HfPdAu$_{2}$ (001) surface [No. 59], film thickness 15.0 Å
functional: PET-OMat-S (machine-learned potential)
surface energy σ: 1.1 J/m²

BaAgCrTe$_{3}$ (010) surface [No. 11], film thickness 8.5 Å
functional: WC
remark: doubtful: it includes the strain energy of another functional's geometry
surface energy σ: 0.6 J/m²

Ti$_{3}$Pt$_{5}$ (110) surface [No. 123], film thickness 11.7 Å
functional: optPBE-vdW
remark: doubtful: it includes the strain energy of another functional's geometry
surface energy σ: 1.6 J/m²

Ir3CuZn4 [I4/mmm], (100) surface, 4.2 Å film
functional: PET-MAD-S 1.6 (machine-learned potential)
surface energy σ: 1.7 J/m²

ScPd (110) surface [No. 63], film thickness 9.4 Å
functional: MS-PBEl
remark: doubtful: it includes the strain energy of another functional's geometry
surface energy σ: 1.5 J/m²

Nb5Mo [P4/mmm], (110) surface, 4.6 Å film
functional: r2SCAN+SOC
surface energy σ: 2.4 J/m²

Sr$_{2}$LuNbO$_{6}$ double perovskite (010) surface, film thickness 11.6 Å
functional: MACE-MPA-0 (machine-learned potential)
surface energy σ: 1.1 J/m²

Co4GaSe8 [F-43m], (001) surface, 10.0 Å film
functional: HSEsol
remark: doubtful: it includes the strain energy of another functional's geometry
surface energy σ: 0.4 J/m²

MnFeSi [P-62m], (10-10) surface, 5.5 Å film
functional: hybrid DFT (HSE06)
remark: doubtful: it includes the strain energy of another functional's geometry
surface energy σ: 1.9 J/m²

ScMn$_{4}$P$_{2}$ (100) surface [No. 136], film thickness 13.5 Å
functional: r2SCAN+rVV10
remark: doubtful: it includes the strain energy of another functional's geometry
surface energy σ: 2.9 J/m²

Na$_{2}$CN$_{2}$ (100) surface [No. 12], film thickness 14.2 Å
functional: DFT (r2SCAN)
surface energy σ: 0.7 J/m²

NiAs-type MgTe [P63/mmc], (11-20) surface, 6.3 Å film
functional: PET-MAD-S 1.6 (machine-learned potential)
surface energy σ: 0.5 J/m²

W$_{4}$Mo$_{3}$ (110) surface [No. 12], film thickness 8.6 Å
functional: PET-OMAD-S (machine-learned potential)
surface energy σ: 3.6 J/m²

HfTi$_{2}$Sb (010) surface [No. 63], film thickness 10.0 Å
functional: DFT (r2SCAN)
surface energy σ: 1.7 J/m²

LaNi$_{2}$Zn$_{5}$ (010) surface [No. 71], film thickness 3.6 Å
functional: BLYP
remark: doubtful: it includes the strain energy of another functional's geometry
surface energy σ: 1.1 J/m²

Ti5Ge [Cmmm], (100) surface, 7.8 Å film
functional: DFT (r2SCAN)
surface energy σ: 1.8 J/m²

TiPtGe2 [Pmc21], (010) surface, 19.3 Å film
functional: DFT (r2SCAN)
surface energy σ: 1.4 J/m²

YbNi$_{2}$B$_{2}$C (100) surface [No. 139], film thickness 6.9 Å
functional: DFT (r2SCAN)
surface energy σ: 2.3 J/m²

LaRhPdSi2 [I-4m2], (100) surface, 4.1 Å film
functional: SevenNet-l3i5 (machine-learned potential)
surface energy σ: 1.1 J/m²

ZrIr2Zn [Fm-3m], (110) surface, 4.4 Å film
functional: hybrid DFT (HSE06)
remark: doubtful: it includes the strain energy of another functional's geometry
surface energy σ: 2.1 J/m²

rock-salt CdO (001) surface, film thickness 21.2 Å
functional: r2SCAN+D4
surface energy σ: 0.9 J/m²
experiment: CdO (Fm-3m): mean surface energy = 0.5 J/m² (rough surface enthalpy from heat of dissolution of powder, heat of solution calorimetry)

NbTe$_{4}$ (100) surface [No. 124], film thickness 6.5 Å
functional: hybrid DFT (HSE06)
surface energy σ: 0.1 J/m²

KRuPb2O6 [P21/c], (010) surface, 9.4 Å film
functional: DFT (r2SCAN)
remark: doubtful
surface energy σ: 0.2 J/m²

HfNi$_{2}$Te$_{3}$ (110) surface [No. 12], film thickness 11.2 Å
functional: hybrid DFT (HSE06)
remark: doubtful: it includes the strain energy of another functional's geometry
surface energy σ: 0.4 J/m²

ScNiSi$_{3}$ (100) surface [No. 65], film thickness 5.7 Å
functional: SevenNet-0 (machine-learned potential)
surface energy σ: 1.2 J/m²

Fe$_{7}$Co$_{2}$ (0001) surface [No. 164], film thickness 14.6 Å
functional: PET-OMat-S (machine-learned potential)
surface energy σ: 2.8 J/m²

orthorhombic CaZrO3 [Pnma], (001) surface, 5.6 Å film
functional: DFT (r2SCAN)
surface energy σ: 1.3 J/m²

TiW$_{2}$CrN$_{2}$ (110) surface [No. 99], film thickness 4.2 Å
functional: DFT (PBEsol)
surface energy σ: 2.3 J/m²

NbNi$_{2}$ (001) surface [No. 139], film thickness 3.9 Å
functional: hybrid DFT (HSE06)
remark: doubtful: it includes the strain energy of another functional's geometry
surface energy σ: 2.6 J/m²

ZrCoGe (001) surface [No. 62], film thickness 10.7 Å
functional: DFT (LDA)
remark: doubtful: it includes the strain energy of another functional's geometry
surface energy σ: 2.7 J/m²

CaPtP (11$\bar{2}$0) surface [No. 194], film thickness 6.0 Å
functional: rev-vdW-DF2
remark: doubtful: it includes the strain energy of another functional's geometry
surface energy σ: 1.4 J/m²

MnCo$_{5}$Ga$_{6}$ (001) surface [No. 71], film thickness 12.0 Å
functional: DFT (r2SCAN)
surface energy σ: 1.4 J/m²